Simulation summary

At the LC-ωPBE-D3(BJ)/SMD//B3LYP-D4 level, the aqueous reaction of H$_2$O$_2$ with Ge(GeH$_3$)$_2$(OH)-GeH$_3$ (a model cluster for germanium) that oxidizes the Ge–Ge bond (3 further explicit waters, etchant at 1 mol/L, an alternative to the lowest path found, multistep oxidation) (remark: this method missed its lab check; ωB97M-V's barriers for Ge and SiGe are far above those from measured etch rates) shows a Gibbs energy barrier at 25 °C (largest rise from the reactants or any minimum reached first) of 196.3 kJ/mol. At the PBE0-D3(BJ)/SMD//B3LYP-D4 level, the aqueous oxidation of the Si-Si bond of SiH2F-SiH3 (a cluster model of silicon) by H2O2 with NH3 (3 further explicit waters, etchant at 1 mol/L, its parts already together, an alternative to the lowest path found, multistep oxidation) (remark: this method missed its lab check) shows a Gibbs energy barrier at 25 °C (largest rise from the reactants or any minimum reached first) of 27.5 kJ/mol.